Calculated properties

formula  case  method  remark  result
AlMe2Cl adsorbed on fluorinated monoclinic HfO2(001), with 7.6 bridging F per nm²  undissociated, 0.95 molecules/nm²  RPA+rSE@PBEsol//r2SCAN+rVV10  not checked against measurements; one of several forms of this termination; counts from the monomer, though the vapour can be largely dimers; the surface is metastable, as it has a lower form  electronic adsorption energy ΔE$_{ads}$, exothermic negative -2.12 eV
perovskite SrTiO3 with 1 Zn for Ti and 2 Ta for Ti in 4 formula units  lowest arrangement found, stress-free, space group P1, pseudocubic axes a ≤ b ≤ c, single domain at 0 K and fixed strain  PBEsol  the same calculation in r2SCAN+rVV10 missed its lab check; a very soft mode makes the permittivity uncertain along one axis; functionals disagree over twofold along one direction; functionals disagree on whether it's polar; the cell is polar, so this may be a frozen ferroelectric's response; omits the quantum motion that keeps real SrTiO3 non-polar  smallest principal static dielectric constant ε$_{s}$,min 157; middle principal value of the diagonalised static permittivity tensor 259; largest eigenvalue of the static dielectric tensor 370
fluorite-type Ga$_{2}$Pt  -  r2SCAN + Boltzmann transport  this method missed its lab check  EMFP at 295 K (ρλ product / phonon-limited resistivity) 7.60 nm; electronic mean free path at 295 K, weighted by contribution to the current 8.15 nm
elementary step SiH$_{2}$N(CH$_{3}$)$_{2}$* + * → SiHN(CH$_{3}$)$_{2}$* + H* on Mo(321)  -  optB88-vdW//rev-vdW-DF2  the same calculation in rev-vdW-DF2 missed its lab check  forward activation barrier from the adsorbed reactant 0.12 eV